Calculated properties

When the reaction O-H* + SiMe3(NMe2) → O-SiMe3* + HNMe2 (SiMe3(NMe2) = (dimethylamino)trimethylsilane) on (0001) surface of β-Si3N4 with 6.0 OH and 6.0 NH groups per square nanometre (1.50 nm² cell) is calculated with ωB97M-V//r²SCAN+rVV10 with a CCSD(T) cluster correction (remark: not checked against measurements; the slab has a lower form), the reaction energy from the separated reactants to the adsorbed products is -1.60 eV, the reaction energy to the fully separated products, referenced to the separated reactants is -1.05 eV and the energy cost of desorbing the volatile by-product is 0.54 eV.

When the reaction H* + H* → H2(g) (recombinative desorption) at the two atoms of one dimer (Si-H and Sn-H) on Si(001)-(2×1), bare except at the reaction site (2.36 nm² cell) is calculated with rev-vdW-DF2//r²SCAN+rVV10 (remark: not checked against measurements; the surface rearranged as it relaxed), the ΔE_rxn (separated products) is 0.96 eV, the energy change of reaction up to the adsorbed products is 0.88 eV and the energy needed to release the adsorbed product into the gas phase is 0.08 eV.

When TiBr3(ads) → TiBr2(ads) + Br(ads) on Si-terminated C54-phase TiSi2(111) is calculated with optB88-vdW//rev-vdW-DF2 (remark: this method puts whole depositions too far uphill), the reaction energy with each species adsorbed separately is -0.06 eV.

When *BCl3 → *BCl2 + *Cl over Co(0001) is calculated with RPBE//rev-vdW-DF2 (remark: not checked against measurements), the reaction energy with each species adsorbed separately is -0.53 eV.

When the reaction SiH(NMe2)3 → Si(NMe2)3* + H* (SiH(NMe2)3 = tris(dimethylamino)silane) on bare Ru(0001) surface (1.01 nm² cell) is calculated with RPBE//r²SCAN+rVV10 (remark: not checked against measurements), the reaction energy from the separated reactants to the adsorbed products is -0.61 eV.

When the reaction MoO2Cl2 → MoO2Cl* + Cl* on bare Ir(111) surface (1.02 nm² cell) is calculated with optB88-vdW//r²SCAN+rVV10 (remark: not checked against measurements), the reaction energy from the separated reactants to the adsorbed products is -1.92 eV.

We ran rev-vdW-DF2 on the reaction Nb(cyclo[CCHCHCHCH])(Cp)* → Nb(Cp)* + cyclo[CCHCHCHCH]* on Si-terminated NbSi2(10-12) (remark: this method puts whole depositions too far uphill; the surface itself rearranges) and found that its reaction energy with each species adsorbed separately is -0.79 eV.

We ran HSE06-D3(BJ)//r²SCAN+rVV10 on the reaction O-H* + SiMe3(NMe2) → O-SiMe3* + HNMe2 (SiMe3(NMe2) = (dimethylamino)trimethylsilane) on hydroxylated m-HfO2(-111) (2.3 terminal OH/nm², 2.3 bridging OH/nm²) (1.31 nm² cell) (remark: not checked against measurements; the reference surface relaxed to a lower form) and found that its reaction energy from the separated reactants to the adsorbed products is -1.64 eV, its reaction energy to the fully separated products, referenced to the separated reactants is -1.24 eV and its energy cost of desorbing the volatile by-product is 0.40 eV.

We ran r²SCAN+rVV10//rev-vdW-DF2 on RuF* + H* → Ru* + HF* on RuAl (100), Al-terminated surface (remark: this method puts whole depositions too far uphill) and found that its reaction energy with each species adsorbed separately is 1.06 eV.

When the etch step (*Ge)(*Si)SiF2 + F2(g) → (*Si)SiF3 + *GeF (F2 breaking the Si-Ge back bond; once the site has reacted with 1 F2) on Si0.5Ge0.5(100)-(2×1), with one F on each dimer atom (at a site where one Si atom starts bonded to F at 1.59, F at 1.59, Si at 2.34, Ge at 2.38 Å, 1.22 nm² cell) is calculated with ωB97M-V//r²SCAN+rVV10 (remark: not checked against measurements; one random arrangement of the alloy), the reaction energy with the separated reactants as the zero of energy is -7.17 eV and the reaction energy from the separated reactants to the product, at the best site found is -7.27 eV.

We ran optB88-vdW//rev-vdW-DF2 on the reaction SiCl4* → SiCl3* + Cl* on Si-terminated TaSi2(10-12) (remark: not checked against measurements) and found that its reaction energy with each species adsorbed separately is -0.98 eV.

When the reaction C2H2* → CHC* + H* on Rh(111) is calculated with rev-vdW-DF2 (remark: not checked against measurements), the reaction energy with each species adsorbed separately is 0.27 eV.